Calculated properties

We ran hybrid DFT (HSE06) on a pair made of an O vacancy and Al replacing Zr (V$_{\mathrm{O}}$–Al$_{\mathrm{Zr}}$) in HfZrO$_4$ [Pc] (polar orthorhombic phase, Hf and Zr in alternate (001) planes, charge 0, spin 1/2, on the O site with 2 Hf and 2 Zr at a mean 2.19 Å, about C1 symmetry, nucleus: Hf with 6 O at 2.03 to 2.25 Å, 3.44 Å from the atom with the most spin) (remark: hardly checked against measurements for such a metal; the isotropic part lacks core polarization) and found that its principal ¹⁷⁷Hf hyperfine value (smallest in size) is 5.61 MHz, its principal ¹⁷⁷Hf hyperfine value (middle in size) is 8.52 MHz and its principal ¹⁷⁷Hf hyperfine value (largest in size) is 25.3 MHz.
When Y replacing Hf (Y$_{\mathrm{Hf}}$) in o-HfO$_2$ [Pca2$_1$] (charge 0, spin 1/2, about C1 symmetry, nucleus: Hf with 7 O at 2.03 to 2.25 Å, 2.25 Å from the atom with the most spin) is calculated with hybrid DFT (HSE06) (remark: a lower, rearranged state exists; the defect's images may have set the spin's place; the electron may be partly the host's own; the isotropic part lacks core polarization), the principal ¹⁷⁷Hf hyperfine value (smallest in size) is -8.43 MHz, the principal ¹⁷⁷Hf hyperfine value (middle in size) is -9.12 MHz and the principal ¹⁷⁷Hf hyperfine value (largest in size) is -9.58 MHz.
When a pair made of interstitial H and Y replacing Hf (H$_{\mathrm{i}}$–Y$_{\mathrm{Hf}}$) in HfSiO$_4$ [I4$_1$/amd] (charge -1, spin 1/2, about C1 symmetry, nucleus: Hf with 8 O at 2.09 to 2.33 Å, 4.07 Å from the atom with the most spin) is calculated with hybrid DFT (HSE06) (remark: this charge is never the stable one; the isotropic part lacks core polarization), the principal ¹⁷⁷Hf hyperfine value (smallest in size) is 17.9 MHz, the principal ¹⁷⁷Hf hyperfine value (middle in size) is 18.0 MHz and the principal ¹⁷⁷Hf hyperfine value (largest in size) is 22.6 MHz.
When a pair made of Hf replacing Al and Ca replacing Al (Hf$_{\mathrm{Al}}$–Ca$_{\mathrm{Al}}$) in α-Al$_2$O$_3$ (charge +1, spin 1/2, about C1 symmetry, nucleus: Hf with 6 O at 2.00 to 2.07 Å, part of the defect, 5.35 Å from the atom with the most spin) is calculated with hybrid DFT (HSE06) (remark: the isotropic part lacks core polarization), the principal ¹⁷⁷Hf hyperfine value (smallest in size) is -0.11 MHz, the principal ¹⁷⁷Hf hyperfine value (middle in size) is -0.19 MHz and the principal ¹⁷⁷Hf hyperfine value (largest in size) is -0.20 MHz.